DFT results

formula	symmetry	theory	result
Ca-In-Ga compound CaIn<sub>2</sub>Ga<sub>4</sub>	Cmcm	r2SCAN	plasma energy ħω_p 4.70 eV; RMS Fermi velocity 8.11 ×10⁵ m/s; λ × ρ<sub>0</sub> 19.6 ×10⁻¹⁶ Ω m²; lowest free-carrier plasma energy 2.42 eV; maximum plasma frequency 5.52 eV; resistivity × MFP along the best axis 14.5 ×10⁻¹⁶ Ω m²
niobium rhodium carbide (Nb<sub>6</sub>RhC<sub>4</sub>)	Cmcm	r2SCAN	plasma energy ħω_p 3.11 eV; RMS Fermi velocity 3.52 ×10⁵ m/s; λ × ρ<sub>0</sub> 19.1 ×10⁻¹⁶ Ω m²; lowest free-carrier plasma energy 2.08 eV; maximum plasma frequency 4.30 eV; resistivity × MFP along the best axis 10.6 ×10⁻¹⁶ Ω m²
Mg-Rh compound Mg<sub>4</sub>Rh<sub>3</sub>	I4/mmm	r2SCAN	plasma energy ħω_p 5.69 eV; RMS Fermi velocity 6.78 ×10⁵ m/s; λ × ρ<sub>0</sub> 10.7 ×10⁻¹⁶ Ω m²; lowest free-carrier plasma energy 5.50 eV; maximum plasma frequency 5.78 eV; resistivity × MFP along the best axis 10.1 ×10⁻¹⁶ Ω m²
yttrium gold silicide (Y<sub>2</sub>AuSi<sub>3</sub>)	Fmmm	r2SCAN	plasma energy ħω_p 2.91 eV; RMS Fermi velocity 4.43 ×10⁵ m/s; λ × ρ<sub>0</sub> 27.8 ×10⁻¹⁶ Ω m²; lowest free-carrier plasma energy 2.81 eV; maximum plasma frequency 3.00 eV; resistivity × MFP along the best axis 25.0 ×10⁻¹⁶ Ω m²
Y2Au6Si3	P-62m	r2SCAN	plasma energy ħω_p 3.88 eV; RMS Fermi velocity 5.66 ×10⁵ m/s; λ × ρ<sub>0</sub> 19.5 ×10⁻¹⁶ Ω m²; lowest free-carrier plasma energy 2.81 eV; maximum plasma frequency 5.42 eV; resistivity × MFP along the best axis 10.7 ×10⁻¹⁶ Ω m²
La6SnBi2Te3	C2/m	r2SCAN+rVV10	plasma energy ħω_p 3.20 eV; RMS Fermi velocity 6.13 ×10⁵ m/s; λ × ρ<sub>0</sub> 30.1 ×10⁻¹⁶ Ω m²; lowest free-carrier plasma energy 3.19 eV; maximum plasma frequency 3.23 eV; resistivity × MFP along the best axis 29.4 ×10⁻¹⁶ Ω m²
Mg-Zr-Cu compound MgZrCu	I4mm	r2SCAN	plasma energy ħω_p 5.03 eV; RMS Fermi velocity 5.02 ×10⁵ m/s; λ × ρ<sub>0</sub> 10.1 ×10⁻¹⁶ Ω m²; lowest free-carrier plasma energy 4.38 eV; maximum plasma frequency 5.32 eV; resistivity × MFP along the best axis 9.17 ×10⁻¹⁶ Ω m²
magnesium nickel boride (MgNi<sub>4</sub>B)	P6/mmm	r2SCAN	plasma energy ħω_p 3.88 eV; RMS Fermi velocity 3.37 ×10⁵ m/s; λ × ρ<sub>0</sub> 12.0 ×10⁻¹⁶ Ω m²; lowest free-carrier plasma energy 3.54 eV; maximum plasma frequency 4.04 eV; resistivity × MFP along the best axis 10.7 ×10⁻¹⁶ Ω m²
FeCo2Ir9	P4/mmm	r2SCAN	plasma energy ħω_p 4.58 eV; RMS Fermi velocity 3.60 ×10⁵ m/s; λ × ρ<sub>0</sub> 9.40 ×10⁻¹⁶ Ω m²; lowest free-carrier plasma energy 3.70 eV; maximum plasma frequency 4.97 eV; resistivity × MFP along the best axis 8.23 ×10⁻¹⁶ Ω m²
AsB<sub>2</sub>Ir<sub>5</sub>Mg<sub>2</sub>	P4/mbm	r2SCAN	plasma energy ħω_p 4.15 eV; RMS Fermi velocity 5.58 ×10⁵ m/s; λ × ρ<sub>0</sub> 17.5 ×10⁻¹⁶ Ω m²; lowest free-carrier plasma energy 2.96 eV; maximum plasma frequency 5.85 eV; resistivity × MFP along the best axis 9.20 ×10⁻¹⁶ Ω m²
Sc-Zr-Ir compound Sc<sub>2</sub>ZrIr<sub>3</sub>	Cmmm	r2SCAN	plasma energy ħω_p 5.19 eV; RMS Fermi velocity 7.24 ×10⁵ m/s; λ × ρ<sub>0</sub> 14.0 ×10⁻¹⁶ Ω m²; lowest free-carrier plasma energy 3.48 eV; maximum plasma frequency 7.42 eV; resistivity × MFP along the best axis 6.85 ×10⁻¹⁶ Ω m²
Y-Pd-Sn compound YPd<sub>2</sub>Sn	P6<sub>3</sub>/mmc	r2SCAN	plasma energy ħω_p 5.02 eV; RMS Fermi velocity 6.56 ×10⁵ m/s; λ × ρ<sub>0</sub> 13.5 ×10⁻¹⁶ Ω m²; lowest free-carrier plasma energy 3.61 eV; maximum plasma frequency 5.59 eV; resistivity × MFP along the best axis 11.3 ×10⁻¹⁶ Ω m²
La-Mg-Pt compound LaMgPt<sub>4</sub>	F-43m	r2SCAN	plasma energy ħω_p 4.41 eV; RMS Fermi velocity 5.90 ×10⁵ m/s; λ × ρ<sub>0</sub> 15.4 ×10⁻¹⁶ Ω m²
lithium nickel uranium sulfide (LiNiUS<sub>3</sub>)	P2<sub>1</sub>/m	r2SCAN	plasma energy ħω_p 0.53 eV; RMS Fermi velocity 0.91 ×10⁵ m/s; λ × ρ<sub>0</sub> 171 ×10⁻¹⁶ Ω m²; lowest free-carrier plasma energy 0.22 eV; maximum plasma frequency 0.78 eV; resistivity × MFP along the best axis 86.5 ×10⁻¹⁶ Ω m²
hafnium palladium germanide (HfPd<sub>5</sub>Ge)	P4/mmm	r2SCAN	plasma energy ħω_p 2.94 eV; RMS Fermi velocity 5.30 ×10⁵ m/s; λ × ρ<sub>0</sub> 36.6 ×10⁻¹⁶ Ω m²; lowest free-carrier plasma energy 2.84 eV; maximum plasma frequency 2.98 eV; resistivity × MFP along the best axis 34.4 ×10⁻¹⁶ Ω m²
WCoP8	P-31c	r2SCAN	plasma energy ħω_p 2.71 eV; RMS Fermi velocity 3.53 ×10⁵ m/s; λ × ρ<sub>0</sub> 24.9 ×10⁻¹⁶ Ω m²; lowest free-carrier plasma energy 2.27 eV; maximum plasma frequency 2.90 eV; resistivity × MFP along the best axis 21.6 ×10⁻¹⁶ Ω m²
Sc-In compound Sc<sub>7</sub>In<sub>3</sub>	Immm	r2SCAN	plasma energy ħω_p 1.77 eV; RMS Fermi velocity 2.30 ×10⁵ m/s; λ × ρ<sub>0</sub> 39.8 ×10⁻¹⁶ Ω m²; lowest free-carrier plasma energy 1.61 eV; maximum plasma frequency 2.06 eV; resistivity × MFP along the best axis 30.9 ×10⁻¹⁶ Ω m²
Sc3Zn3O	Fd-3m	r2SCAN	plasma energy ħω_p 1.69 eV; RMS Fermi velocity 1.69 ×10⁵ m/s; λ × ρ<sub>0</sub> 32.4 ×10⁻¹⁶ Ω m²
Hf-Nb-Zn compound Hf<sub>4</sub>NbZn<sub>3</sub>	P4/mmm	r2SCAN	plasma energy ħω_p 3.86 eV; RMS Fermi velocity 3.57 ×10⁵ m/s; λ × ρ<sub>0</sub> 12.9 ×10⁻¹⁶ Ω m²; lowest free-carrier plasma energy 2.08 eV; maximum plasma frequency 4.50 eV; resistivity × MFP along the best axis 9.79 ×10⁻¹⁶ Ω m²
Ti-V-Mn compound TiV<sub>2</sub>Mn<sub>3</sub>	P4/mmm	r2SCAN	plasma energy ħω_p 4.10 eV; RMS Fermi velocity 4.06 ×10⁵ m/s; λ × ρ<sub>0</sub> 12.9 ×10⁻¹⁶ Ω m²; lowest free-carrier plasma energy 3.88 eV; maximum plasma frequency 4.21 eV; resistivity × MFP along the best axis 12.0 ×10⁻¹⁶ Ω m²
Ge<sub>2</sub>Sc<sub>6</sub>SiTe<sub>3</sub>	C2/m	r2SCAN	plasma energy ħω_p 2.18 eV; RMS Fermi velocity 5.59 ×10⁵ m/s; λ × ρ<sub>0</sub> 58.8 ×10⁻¹⁶ Ω m²; lowest free-carrier plasma energy 2.06 eV; maximum plasma frequency 2.26 eV; resistivity × MFP along the best axis 54.5 ×10⁻¹⁶ Ω m²
YRuPd2B	P4/mmm	r2SCAN	plasma energy ħω_p 2.29 eV; RMS Fermi velocity 4.71 ×10⁵ m/s; λ × ρ<sub>0</sub> 48.7 ×10⁻¹⁶ Ω m²; lowest free-carrier plasma energy 2.19 eV; maximum plasma frequency 2.47 eV; resistivity × MFP along the best axis 41.6 ×10⁻¹⁶ Ω m²
Rb-Au-In compound RbAu<sub>4</sub>In<sub>6</sub>	P-6m2	r2SCAN	plasma energy ħω_p 5.15 eV; RMS Fermi velocity 9.16 ×10⁵ m/s; λ × ρ<sub>0</sub> 17.6 ×10⁻¹⁶ Ω m²; lowest free-carrier plasma energy 4.47 eV; maximum plasma frequency 6.28 eV; resistivity × MFP along the best axis 12.3 ×10⁻¹⁶ Ω m²
La-Ag compound La<sub>4</sub>Ag<sub>3</sub>	I4/mmm	r2SCAN	plasma energy ħω_p 3.29 eV; RMS Fermi velocity 3.81 ×10⁵ m/s; λ × ρ<sub>0</sub> 19.3 ×10⁻¹⁶ Ω m²; lowest free-carrier plasma energy 2.61 eV; maximum plasma frequency 3.59 eV; resistivity × MFP along the best axis 16.0 ×10⁻¹⁶ Ω m²